Computed values

Within DFT (r2SCAN), an In atom (bonded to 6 O; to 5 O without the defect; 3.43 Å from the defect) at interstitial H (charge -1; as H on metal; nearest metals Zn at 1.6 Å, In at 1.9 Å, In at 2.8 Å, Ga at 3.1 Å and In at 3.4 Å) in amorphous In-Ga-Zn-O (In:Ga:Zn = 3:2:1) (remark: such values missed their lab check, which had only other elements; a learned potential made the glass; usually not the lowest form at this charge; includes a lasting rearrangement of the glass) is found to have a quadrupole coupling C_Q of ¹¹⁵In of -154 MHz and a field-gradient asymmetry η of 0.76.

An In atom (bonded to 5 O; to 6 O without the defect; 2.61 Å from the defect) at an O vacancy (charge 0; the missing O was bonded to 4 In; nearest metals In at 1.9 Å, In at 2.3 Å, In at 2.6 Å, In at 2.6 Å and In at 2.8 Å) in amorphous In-Ga-Zn-O (In:Ga:Zn = 3:1:1) was studied in HSE06 on r2SCAN geometries (remark: such values missed their lab check, which had only other elements; a learned potential made the glass; it may ionize in a larger cell), where its quadrupole coupling C_Q of ¹¹⁵In equals 185 MHz.

Within HSE06 on r2SCAN geometries, an In atom (bonded to 5 O; to 6 O without the defect; 2.82 Å from the defect) at an O vacancy (charge 0; the missing O was bonded to 4 In; nearest metals In at 1.9 Å, In at 2.1 Å, In at 2.3 Å, In at 2.8 Å and In at 3.9 Å) in amorphous In2O3 (remark: such values missed their lab check, which had only other elements; a learned potential made the glass; the structure isn't a minimum in HSE06; it may ionize in a larger cell) is found to have a quadrupole coupling C_Q of ¹¹⁵In of 311 MHz.

An In atom (bonded to 4 O; to 5 O without the defect; 2.30 Å from the defect) at an O vacancy (charge +2; the missing O was bonded to 2 In and 1 Zn; nearest metals In at 2.2 Å, In at 2.3 Å, Zn at 2.5 Å, Zn at 2.9 Å and Ga at 3.5 Å) in amorphous In-Ga-Zn-O (In:Ga:Zn = 2:1:2) was studied in DFT (r2SCAN) (remark: such values missed their lab check, which had only other elements; a learned potential made the glass), where its quadrupole coupling C_Q of ¹¹⁵In equals 250 MHz and its field-gradient asymmetry η equals 0.66.

An In atom (bonded to 6 O; 2.69 Å from the defect) at interstitial H (charge -1; as a hydroxyl; nearest metals Ga at 2.3 Å, Zn at 2.6 Å, In at 2.7 Å, Ga at 2.8 Å and In at 2.8 Å) in amorphous In-Ga-Zn-O (In:Ga:Zn = 3:1:2) was studied in HSE06 on r2SCAN geometries (remark: such values missed their lab check, which had only other elements; a learned potential made the glass; it may ionize in a larger cell; metals trap two of the electrons, and in HSE06 such forms are almost never as stable as charge +1), where its quadrupole coupling C_Q of ¹¹⁵In equals -223 MHz.

Within DFT (r2SCAN), an In atom (bonded to 6 O; 3.69 Å from the defect) at interstitial H (charge -1; as H on metal; nearest metals In at 1.8 Å, In at 1.9 Å, In at 2.9 Å, In at 3.2 Å and In at 3.3 Å) in amorphous indium-gallium oxide (3:1 In:Ga) (remark: such values missed their lab check, which had only other elements; a learned potential made the glass; usually not the lowest form at this charge) is found to have a quadrupole coupling C_Q of ¹¹⁵In of -233 MHz and a field-gradient asymmetry η of 0.40.

Within DFT (r2SCAN), an In atom (bonded to 5 O; 3.73 Å from the defect) at an O vacancy holding two H (charge 0; as two H on metals; the missing O was bonded to 2 In and 1 Ga; nearest metals Ga at 1.7 Å, In at 2.2 Å, In at 2.2 Å, In at 3.6 Å and Ga at 3.7 Å) in amorphous indium-gallium oxide (1:1 In:Ga) (remark: such values missed their lab check, which had only other elements; a learned potential made the glass; the sign means little, as η is near 1) is found to have a quadrupole coupling C_Q of ¹¹⁵In of 227 MHz and a field-gradient asymmetry η of 0.92.

Within LAK on r2SCAN geometries, an In atom (bonded to 6 O; 3.82 Å from the defect) (the higher in coupling of 2 such) at an O vacancy (charge 0; the missing O was bonded to 3 In; nearest metals In at 2.3 Å, In at 2.3 Å, In at 2.4 Å, In at 2.8 Å and In at 3.2 Å) in amorphous indium-zinc oxide (5:1 In:Zn) (remark: such values missed their lab check, which had only other elements; a learned potential made the glass; the sign means little, as η is near 1) is found to have a quadrupole coupling C_Q of ¹¹⁵In of -167 MHz.

An In atom (bonded to 6 O; 3.71 Å from the defect) at an O vacancy holding one H (charge -1; as H on metal; the missing O was bonded to 2 In and 2 Ga; nearest metals In at 1.6 Å, In at 2.0 Å, Ga at 2.2 Å, Ga at 3.0 Å and Ga at 3.3 Å) in amorphous indium-gallium oxide (2:1 In:Ga) was studied in DFT (r2SCAN) (remark: such values missed their lab check, which had only other elements; a learned potential made the glass; it may ionize in a larger cell; metals trap two of the electrons, and in HSE06 such forms are almost never as stable as charge +1; includes a lasting rearrangement of the glass), where its quadrupole coupling C_Q of ¹¹⁵In equals 128 MHz and its field-gradient asymmetry η equals 0.81.

Within DFT (r2SCAN), an In atom (bonded to 6 O at 2.05 to 2.62 Å) in amorphous indium-gallium oxide (1:2 In:Ga) (defect-free, quenched sample 3) (remark: such values missed their lab check, which had only other elements; a learned potential made the glass) is found to have a quadrupole coupling C_Q of ¹¹⁵In of 400 MHz and a field-gradient asymmetry η of 0.83.

Within DFT (r2SCAN), an In atom (bonded to 6 O at 2.07 to 2.33 Å) in amorphous indium-zinc oxide (1:2 In:Zn) (defect-free, quenched sample 3) (remark: such values missed their lab check, which had only other elements; a learned potential made the glass) is found to have a quadrupole coupling C_Q of ¹¹⁵In of 216 MHz and a field-gradient asymmetry η of 0.57.

Within DFT (r2SCAN), an In atom (bonded to 5 O; 2.48 Å from the defect) at interstitial H (charge -1; as H on metal; nearest metals Ga at 1.6 Å, Zn at 1.8 Å, In at 2.5 Å, Zn at 2.7 Å and Ga at 3.1 Å) in amorphous In-Ga-Zn-O (In:Ga:Zn = 4:1:1) (remark: such values missed their lab check, which had only other elements; a learned potential made the glass; usually not the lowest form at this charge; includes a lasting rearrangement of the glass; the sign means little, as η is near 1) is found to have a quadrupole coupling C_Q of ¹¹⁵In of 235 MHz and a field-gradient asymmetry η of 0.98.

An In atom (bonded to 6 O; 2.64 Å from the defect) at interstitial H (charge +1; as a hydroxyl; nearest metals Zn at 2.4 Å, In at 2.6 Å, Zn at 2.8 Å, In at 2.9 Å and In at 2.9 Å) in amorphous indium-zinc oxide (2:1 In:Zn) was studied in DFT (r2SCAN) (remark: such values missed their lab check, which had only other elements; a learned potential made the glass), where its quadrupole coupling C_Q of ¹¹⁵In equals -166 MHz and its field-gradient asymmetry η equals 0.84.

Within DFT (r2SCAN), an In atom (bonded to 6 O; to 5 O without the defect; 2.86 Å from the defect) at an O vacancy holding two H (charge +2; as one H on metal and a hydroxyl; the missing O was bonded to 1 In and 2 Ga; nearest metals Ga at 1.8 Å, Ga at 1.9 Å, In at 2.3 Å, Ga at 3.1 Å and Ga at 3.3 Å) in amorphous In-Ga oxide (In:Ga = 1:5) (remark: such values missed their lab check, which had only other elements; a learned potential made the glass) is found to have a quadrupole coupling C_Q of ¹¹⁵In of -185 MHz and a field-gradient asymmetry η of 0.73.

Within HSE06 on r2SCAN geometries, an In atom (neighbours O at 2.10, 2.12, 2.20 and 2.22 Å; H at 1.83 Å; nearest metal In at 3.04 Å; 1.83 Å from the defect) at an O vacancy with one H 2.5 Å away (charge -1; as H on metal; the missing O was bonded to 3 In and 1 Zn; the metals nearest to the vacant site are In at 1.6 Å, In at 1.8 Å, Zn at 2.7 Å, In at 2.7 Å and In at 3.3 Å) in amorphous In-Ga-Zn-O (In:Ga:Zn = 5:1:3) (remark: such values missed their lab check, which had only other elements; a learned potential made the glass; metals trap two of the electrons, and in HSE06 such forms are almost never as stable as charge +1) is found to have a quadrupole coupling C_Q of ¹¹⁵In of 283 MHz and a field-gradient asymmetry η of 0.62.

An In atom (bonded to 4 O; to 5 O without the defect; 2.44 Å from the defect) at an O vacancy holding one H (charge +1; as H on metal; the missing O was bonded to 2 In and 2 Ga; nearest metals Ga at 1.9 Å, Ga at 2.2 Å, In at 2.4 Å, In at 2.4 Å and Zn at 3.5 Å) in amorphous In-Ga-Zn oxide (In:Ga:Zn = 2:3:1) was studied in LAK on r2SCAN geometries (remark: such values missed their lab check, which had only other elements; a learned potential made the glass), where its quadrupole coupling C_Q of ¹¹⁵In equals 399 MHz.